Computed values

We ran optB88-vdW//rev-vdW-DF2 on the reaction chd* → cyclo[CH2CHCHCHCHCH]* + H* on Ir(111) precovered with 1.9 hfac per nm² (1.61 nm² cell, chd: 1,3-cyclohexadiene, hfac: hexafluoroacetylacetonate) (remark: the same calculation in rev-vdW-DF2 missed its lab check on clean surfaces' barriers; any barrier to entering the layer is left out) and found that its apparent activation energy relative to the gas-phase reactant is -1.96 eV.
We ran optB88-vdW//rev-vdW-DF2 on H loss from adsorbed AlH(CH3)2 to give Al(CH3)2* and H* on the Al/Rh termination of RhAl(110) in the presence of preadsorbed Rh (15.8 atoms nm⁻²) (slab cell with a surface area of 1.01 nm²) (remark: the same calculation in rev-vdW-DF2 missed its lab check on clean surfaces' barriers; the top lies below the separated reactants or products) and found that its apparent activation energy relative to the gas-phase reactant is -3.09 eV.
When the reaction SiCl4* → SiCl3* + Cl* on Ni-terminated δ-Ni2Si(100) (axes b < a < c) precovered with 5.7 CO per nm² (slab cell with a surface area of 1.05 nm²) is calculated with r2SCAN+rVV10//rev-vdW-DF2 (remark: the same calculation in rev-vdW-DF2 missed its lab check on clean surfaces' barriers; the layer rearranges into a higher form than its reference, and a lower one may exist; any barrier to entering the layer is left out), the apparent activation energy relative to the gas-phase reactant is 0.07 eV.
We ran rev-vdW-DF2 on the reaction Co(iPr-amd)2* → Co(CH3CH(CH3)NC(CH3)NC(CH3)CH3)(iPr-amd)* + H* on Co/Si-terminated CoSi(100) precovered with 5.1 Cl per nm² (1.56 nm² cell, iPr-amd: N,N'-diisopropylacetamidinate) (remark: this method missed its lab check on clean surfaces' barriers; any barrier to entering the layer is left out) and found that its apparent activation energy relative to the gas-phase reactant is -0.66 eV.